Simulation summary

- orthorhombic SrCa2Pt (space group Pnma), neutral Ca self-interstitial, supercell size: 32 atoms: HISS (remark: doubtful: a hybrid seldom loses a moment, so this one has probably kept a false state from its start) calculated energy gap between occupied and unoccupied states 0.092 eV, net spin magnetization integrated over the cell 0.000 Bohr magnetons, largest local magnetic moment (spin contribution) 0.029 Bohr magnetons
- Zr5S2Se8 (space group P-1), Bi substituting for S, 1 in 4: rVV10 calculated energy gap between occupied and unoccupied states 0.000 eV
- monoclinic KLiZnO2 (space group C2/m), Fe dopant on a Zn site, 1/6 substitution: DFT-HSE06 calculated energy gap between occupied and unoccupied states 2.243 eV, net spin magnetization integrated over the cell 4 Bohr magnetons, largest local magnetic moment (spin contribution) 3.548 Bohr magnetons
- Ca3Cu2Zn2P4 (space group P-3m1), Ge substituting for P (3-fold site), 1 in 12: r²SCAN+D3(BJ)-ATM calculated energy gap between occupied and unoccupied states 0.000 eV
- rhombohedral YScO2 (space group R-3m), neutral Sc vacancy defect, supercell size: 28 atoms: DFT (LDA) calculated energy gap between occupied and unoccupied states 0.000 eV
- orthorhombic HgZn3STe3 (space group Amm2): DFT-PBEsol calculated energy gap between occupied and unoccupied states 0.125 eV
- In4P2AsSb (space group P-4m2), Ge substituting for Sb, 1 in 4: DFT-HSE06 calculated energy gap between occupied and unoccupied states 0.000 eV, largest local magnetic moment (spin contribution) 0.222 Bohr magnetons
- Li2InGaTe4 (space group I-4), neutral Ga-on-Li antisite (site 2 of 2), 40-atom cell: evGW@r²SCAN calculated energy gap between occupied and unoccupied states 1.694 eV